First-principles data

Compound & Space group & Case & Theory & Result \\
\hline
B$_{5}$Al$_{3}$PSb$_{7}$ & Pmm2 & -2.4% uniaxial deformation along [100], cell otherwise fixed & r2SCAN meta-GGA & near-Fermi-level density of states (DOS, window half-width ≈ 0.4 eV) 0.078 states/eV per atom; strain energy 6.003 meV per atom; uniaxial stress σ (positive in tension) -3.691 GPa \\
Sc$_{2}$AsSb & P4/mmm & - & AM05 & near-Fermi-level density of states (DOS, window half-width ≈ 0.4 eV) 0.172 states/eV per atom \\